Computed values

orthorhombic ThTeF2 [Pmmn, no. 59], uniaxial strain ε = -1.6% along [001] by GGA-PBEsol -> E_strain 1.137 meV per atom, uniaxial tensile stress (negative in compression) -1.206 GPa
cubic MgZrIrIn [F-43m, no. 216], uniaxial strain ε = -1.5% along [110] by PET-OMat-S (machine-learned potential) -> E_strain 1.663 meV per atom, uniaxial tensile stress (negative in compression) -1.967 GPa
trigonal ordered Ga0.25Al0.75N [P3m1, no. 156], uniaxial strain ε = -0.75% along [0001] by r²SCAN -> E_strain 0.720 meV per atom, uniaxial tensile stress (negative in compression) -2.659 GPa
ZrNiCuSi2 [I-4m2], +2.4% uniaxial strain along [100], other dimensions held by SevenNet-l3i5 (machine-learned potential) -> E_strain 5.026 meV per atom, uniaxial tensile stress (negative in compression) 4.656 GPa
Al [Fm-3m], -3.6% uniaxial strain along [111] by GGA-PBEsol (remark: doubtful: the k-mesh, or the interpolation on it, may be too coarse) -> E_strain 10.20 meV per atom, uniaxial tensile stress (negative in compression) -5.924 GPa
B2 KH, under biaxial strain of +1.2% in the (001) plane by optPBE-vdW -> E_strain 0.679 meV per atom, mean biaxial stress (tension positive) 0.615 GPa
orthorhombic V3C2N [Immm, no. 71], (001)-plane biaxial strain: +1.5%, cell clamped out of plane by MACE-MPA-0 (machine-learned potential) -> E_strain 8.964 meV per atom, mean biaxial stress (tension positive) 10.29 GPa
body-centered tetragonal ZnO, uniaxial strain ε = +2.4% along [001] by r²SCAN -> E_strain 2.560 meV per atom, uniaxial tensile stress (negative in compression) 2.552 GPa
rhombohedral ordered Sn0.125Si0.875 [R3, no. 146], under biaxial strain of +3% in the (0001) plane by MS2 -> E_strain 17.89 meV per atom, mean biaxial stress (tension positive) 4.720 GPa
rhombohedral Ag2ZrCl6 [R-3, no. 148], (0001)-plane biaxial strain: +2%, cell clamped out of plane by LDA -> E_strain 3.099 meV per atom, mean biaxial stress (tension positive) 1.009 GPa
rhombohedral ZnSiAs2 [R3m, no. 160], under biaxial strain of +1% in the (11-20) plane by HSE12 -> E_strain 1.838 meV per atom, mean biaxial stress (tension positive) 1.335 GPa
rhombohedral Al4PAsSb2 [R3m, no. 160], applied [1-100]–[11-20] shear of +1.2% by optB86b-vdW -> E_strain 0.426 meV per atom, shear stress τ 0.442 GPa